DFT results

Task: estimate the r2SCAN meta-GGA result for Ca₆ON₂F₃ (C2/m) (remark: has imaginary modes; without LO-TO splitting).
Answer: top optical phonon 458 cm-1

Task: estimate the r2SCAN meta-GGA result for BaGaH₅ (P2₁).
Answer: powder d 0.96 pm/V, largest d with pump and harmonic polarised alike 1.64 pm/V and Miller ratio 0.049 pm/V

Q: What does r2SCAN meta-GGA give for CaAg2SiSe4 (I222) (remark: signs depend on the cell's orientation)?
A: The second-harmonic coefficient (d14) is -4.17 pm/V.

Q: What does r2SCAN+rVV10 give for Tl₂Sn₂S₃ (C2/c) (remark: without LO-TO splitting)?
A: The top optical phonon is 289 cm-1.

Task: estimate the HSE06 with spin–orbit coupling result for holes in Na2ZnAlF7 (Imma).
Answer: highest power factor over relaxation time (300 K) 9.4 ×10¹⁰ W/(m K² s), highest power factor over relaxation time (600 K) 17 ×10¹⁰ W/(m K² s) and highest power factor over relaxation time (900 K) 19 ×10¹⁰ W/(m K² s)

Task: estimate the r2SCAN meta-GGA result for ordered AuGaSe₁.₅S₀.₅ (C2) (calculated at 600 K).
Answer: frequency below which heat is carried (50%) 19 cm-1 and frequency below which heat is carried (90%) 100 cm-1

Q: What does r2SCAN+U give for FeCrF₆ (R3̄)?
A: The volume is 12.1 Å³/atom.

Q: What does r2SCAN and r2SCAN+rVV10 give for WO2F2 (Pmc21) (remark: signs depend on the cell's orientation)?
A: The ions' part of the Pockels coefficient (r33) is 19.5 pm/V, the ions' part of the Pockels coefficient (r13) is 1.96 pm/V, the ions' part of the Pockels coefficient (r23) is 0.91 pm/V, the ions' part of the Pockels coefficient (r42) is 0.81 pm/V and the ions' part of the Pockels coefficient (r51) is 0.19 pm/V.

Q: What does r2SCAN meta-GGA give for Fe₂P (P6̄2m) (remark: without LO-TO splitting)?
A: The top optical phonon is 455 cm-1.

Q: What does r2SCAN meta-GGA give for ordered ZnSe₀.₇₅S₀.₂₅ (P4̄3m)?
A: The mean phonon frequency (Zn) is 147 cm-1, the mean phonon frequency (Se) is 164 cm-1 and the mean phonon frequency (S) is 263 cm-1.

Task: estimate the r2SCAN and r2SCAN+rVV10 result for Ba3SeF3 (R-3).
Answer: static permittivity 11.6

Q: What does r2SCAN meta-GGA give for Ca₃GaAs₃ (Pnma) (calculated at 600 K)?
A: The median speed (heat carriers along the best direction) is 1.8 km/s and the median lifetime (heat carriers along the best direction) is 2.5 ps.

Q: What does r2SCAN meta-GGA give for BaTb₂ZnO₅ (Pnma)?
A: The strongest infrared line is 296 cm-1, the strongest infrared line's intensity is 1382 km/mol, the total infrared intensity is 6696 km/mol and the highest polar longitudinal frequency is 601 cm-1.

Task: estimate the r2SCAN with spin–orbit coupling result for holes in Ba2ZnBiSb (Cmc21) (remark: The undoped crystal's own electrons and holes change the coefficient by 10 μV/K or more up to 10¹⁸ per cm³ at 300 K, up to 10¹⁹ at 600 K and up to 10¹⁹ at 900 K, and the second set's often at heavier doping and lower temperature too. Those values, of which some even have their sign reversed, hang on the gap, and on giving electrons and holes the same relaxation time. r2SCAN usually makes a gap too narrow. HSE06 gives these bands a gap of 0.25 eV).
Answer: highest power factor over relaxation time (300 K) 2.9 ×10¹⁰ W/(m K² s), highest power factor over relaxation time (600 K) 9.4 ×10¹⁰ W/(m K² s) and highest power factor over relaxation time (900 K) 15 ×10¹⁰ W/(m K² s)

Q: What does r2SCAN+U give for Mn₃TeO₆ (R3̄) (calculated at 600 K)?
A: The cubic forces at classical thermal displacements percent of harmonic is 21, the four phonon percent of heat carrying phonons scattering is 15 and the tunnelling percent of conductivity is 31.

Q: What does r2SCAN meta-GGA give for SrAc₂H₄S₂ (I4/mmm)?
A: The mean phonon frequency (Sr) is 114 cm-1, the mean phonon frequency (Ac) is 92 cm-1, the mean phonon frequency (H) is 804 cm-1 and the mean phonon frequency (S) is 212 cm-1.